Simulation summary

| compound | system | functional | remark | result |
|---|---|---|---|---|
| Si(100)-(2×1) with the dangling bond of every dimer atom saturated by one Cl | surface Cl atom (bonded to Sn of the adsorbate; 2.9 Å above the adsorbate-free surface's top heavy atom) beside reacted Sn(NMe2)4 (split into C4H12Cl2N2Sn (with Cl2 from the slab, with no bond to the surface) and 2 × C2H6N (on Si)), surface coverage 0.85 nm⁻² | r2SCAN+rVV10 | other products may be lower | bond length Cl-Sn (to the adsorbate) 2.42 Å |
| bare rutile SnO2(110) | Cl atom (bonded to Sn of the surface) of the adsorbed product of the step HfCl4 → HfCl3* + Cl*, coverage 0.78 per nm² | r2SCAN+rVV10 | the product may have lower forms | bond length Cl-Sn (to the surface) 2.36 Å; height above the adsorbate-free surface's top heavy atom 1.0 Å |